First-principles data

compound & case & method & remark & E_B(Ga 2p) − ⟨E_B(Ga 2p, defect-free film)⟩ [eV] \\
\hline
amorphous InGaZnO4 of low density (5.53 g/cm³) & Ga atom (neighbours O at 1.83, 1.93, 2.10 and 2.13 Å; H at 1.63 Å; nearest metal Zn at 2.79 Å; 1.63 Å from the defect) at an O vacancy holding two H (charge 0; as two H on metals; the missing O was bonded to 2 In, 1 Ga and 1 Zn; nearest metals Ga at 1.7 Å, Zn at 2.1 Å, In at 2.5 Å, In at 2.8 Å and Ga at 2.9 Å) & r2SCAN ΔSCF & not checked against measurements; a learned potential made the glass & -0.20 \\